DFT results

Q: What does r2SCAN+rVV10 give for glassy GeTeSe (atomic ratio Ge:Te:Se = 43:33:24) (remark: a learned potential made the glass; this method failed its lab check; its conductivities tend to be low)?
A: The Allen-Feldman thermal conductivity (100 K) is 0.146 W/(m K), the Allen-Feldman thermal conductivity (150 K) is 0.154 W/(m K), the Allen-Feldman thermal conductivity (200 K) is 0.157 W/(m K), the Allen-Feldman thermal conductivity (250 K) is 0.158 W/(m K), the Allen-Feldman thermal conductivity (400 K) is 0.160 W/(m K) and the Allen-Feldman thermal conductivity (500 K) is 0.160 W/(m K).